Relaxed structures from a DFT study of these cases:
- bulk polar (Pca21) Hf0.5Zr0.5O2; ordered alloy, stress-free
- bulk fcc Au; stress-free
- a shorted capacitor of polar (Pca21) Hf0.5Zr0.5O2 (001) between Au(111) electrodes; 8 cation planes thick, ordered alloy, fcc Au strained to fit the film, abrupt single-domain model

They can include metastable forms, forms that only their symmetry keeps from distorting, and reference structures, such as a clean host or a free molecule. Many lattices were held, and may come from another functional. Learned potentials proposed many of the starting structures, and made any amorphous part.

A periodic stack of film and electrode (50 Au, 24 Hf, 96 O and 24 Zr atoms), relaxed in r2SCAN+rVV10 with its third lattice vector free:
194
Lattice="5.2453 0 0 0.0046 15.1053 0 0.1243 1.5814 32.6064" pbc="T T T"
Hf 0.288 4.68 0.06
Zr 2.626 12.14 0.087
O 3.292 0.666 0.576
O 4.063 10.76 0.721
O 1.177 13.499 0.84
O 1.49 6.029 0.934
O 0.605 1.065 1.002
O 1.618 8.693 1.099
O 1.649 3.378 1.201
O 4.293 3.663 1.222
O 4.259 8.156 1.155
O 3.93 13.406 1.387
O 1.888 11.367 2.191
Zr 3.073 9.675 2.352
Hf 0.199 2.408 2.531
Zr 2.799 4.688 2.477
Hf 0.435 7.417 2.547
Hf 0.136 12.462 2.477
Zr 2.776 14.864 2.494
O 4.645 5.746 3.049
O 4.47 0.719 3.234
O 1.873 1.361 3.336
O 2.085 6.439 3.317
O 4.56 10.832 3.305
O 1.259 13.728 3.647
O 3.889 3.378 3.738
O 1.282 3.815 3.712
O 4.1 8.382 3.738
O 1.435 8.911 3.703
O 3.859 13.48 3.81
Hf 5.158 4.806 5.012
Hf 5.195 9.795 5.049
Hf 5.14 14.866 5.02
Zr 2.516 2.416 5.09
Zr 2.59 7.49 5.077
Zr 2.602 12.553 5.171
O 0.809 11.553 5.601
O 3.405 0.708 5.732
O 0.728 1.464 5.726
O 3.431 5.758 5.681
O 0.766 6.524 5.671
O 3.425 10.795 5.695
O 4.115 3.422 6.273
O 1.456 3.85 6.261
O 4.128 8.458 6.296
O 1.484 8.879 6.28
O 4.137 13.49 6.314
O 1.479 13.931 6.268
Hf 0.257 2.481 7.58
Zr 2.903 4.801 7.577
Hf 0.285 7.493 7.576
Zr 2.913 9.835 7.593
Hf 0.289 12.54 7.584
Zr 2.908 14.904 7.624
O 2.073 6.567 8.145
O 2.087 11.62 8.113
O 4.687 0.74 8.219
O 2.056 1.546 8.159
O 4.691 5.765 8.193
O 4.715 10.797 8.176
O 3.982 3.418 8.815
O 1.34 3.862 8.81
O 4.002 8.446 8.816
O 1.353 8.891 8.81
O 4.007 13.478 8.821
O 1.346 13.925 8.814
Zr 2.547 2.464 10.113
Hf 5.173 4.793 10.095
Zr 2.56 7.488 10.101
Hf 5.184 9.82 10.09
Zr 2.564 12.533 10.102
Hf 5.178 14.869 10.106
O 3.359 0.673 10.63
O 3.372 5.717 10.643
O 3.377 10.75 10.624
O 0.754 11.59 10.646
O 0.74 1.53 10.662
O 0.746 6.56 10.657
O 4.099 3.401 11.343
O 1.451 3.868 11.342
O 4.107 8.437 11.338
O 1.46 8.894 11.335
O 4.1 13.469 11.339
O 1.462 13.927 11.337
Hf 0.288 2.465 12.599
Zr 2.909 4.812 12.614
Hf 0.293 7.493 12.59
Zr 2.913 9.841 12.597
Hf 0.29 12.533 12.581
Zr 2.912 14.886 12.615
O 2.137 1.608 13.034
O 4.764 0.643 13.055
O 4.761 5.689 13.079
O 2.131 6.635 13.057
O 4.755 10.726 13.085
O 2.124 11.651 13.066
O 4.028 3.382 13.864
O 1.381 3.878 13.866
O 4.024 8.417 13.86
O 1.384 8.91 13.862
O 4.034 13.437 13.854
O 1.368 13.93 13.854
Zr 2.549 2.436 15.062
Hf 5.161 4.803 15.06
Zr 2.545 7.488 15.075
Hf 5.164 9.822 15.051
Zr 2.547 12.523 15.059
Hf 5.157 14.874 15.055
O 0.607 1.671 15.297
O 3.245 5.584 15.31
O 0.616 6.703 15.342
O 3.229 15.619 15.26
O 3.27 10.637 15.369
O 0.633 11.697 15.391
O 4.042 3.363 16.402
O 1.393 3.922 16.397
O 4.051 8.413 16.405
O 1.384 8.968 16.412
O 4.035 13.41 16.386
O 1.4 13.978 16.379
Hf 0.313 2.337 17.344
O 2.217 1.696 17.367
Zr 2.915 4.926 17.39
O 2.221 6.774 17.422
Hf 0.304 7.386 17.371
Zr 2.921 9.964 17.425
Hf 0.304 12.416 17.372
Zr 2.922 14.966 17.385
O 4.81 15.629 17.383
O 4.823 5.561 17.455
O 2.193 11.783 17.53
O 4.811 10.618 17.611
Au 2.463 13.415 19.819
Au 5.087 13.925 19.773
Au 1.976 3.843 19.918
Au 4.649 8.336 19.948
Au 4.589 2.722 19.969
Au 1.658 1.017 20.073
Au 4.393 5.52 20.131
Au 1.78 6.658 20.138
Au 2.001 9.438 20.082
Au 4.28 11.201 20.168
Au 1.234 11.403 22.03
Au 3.777 16.085 22.086
Au 3.809 13.014 22.25
Au 1.154 14.475 22.244
Au 1.03 2.485 22.356
Au 3.578 3.956 22.391
Au 3.72 9.702 22.412
Au 0.954 5.384 22.475
Au 3.562 6.845 22.467
Au 0.987 8.284 22.467
Au 2.876 11.464 24.414
Au 0.328 12.96 24.399
Au 2.935 14.559 24.396
Au 0.317 10.027 24.515
Au 0.192 15.984 24.46
Au 2.799 2.423 24.551
Au 0.121 3.857 24.642
Au 2.747 8.358 24.729
Au 2.675 5.432 24.779
Au 5.287 6.899 24.77
Au 2.005 13.057 26.621
Au 4.613 11.606 26.673
Au 4.593 14.517 26.681
Au 1.935 15.959 26.686
Au 4.476 2.296 26.819
Au 4.615 8.728 26.841
Au 2.013 10.086 26.783
Au 1.93 3.857 26.922
Au 4.481 5.152 26.917
Au 1.568 6.937 27.077
O 3.578 6.992 27.992
Au 1.009 2.168 28.968
Au 3.677 10.315 29.021
Au 1.064 11.752 28.977
Au 3.655 13.114 28.965
Au 1.038 14.47 28.97
Au 0.729 5.054 29.142
Au 1.028 8.921 29.12
Au 3.657 15.882 29.078
Au 3.5 3.578 29.412
Au 3.873 7.179 29.939
O 0.989 2.001 31.221
O 1.174 5.075 31.311
O 1.18 9.408 31.325
O 3.859 10.44 31.272
O 3.805 14.917 31.452
O 1.425 12.528 31.825
O 4.094 7.382 32.003
Zr 2.003 3.4 32.232
Zr 2.872 9.033 32.303
Hf 0.259 10.987 32.302
Hf 5.005 16.178 32.505
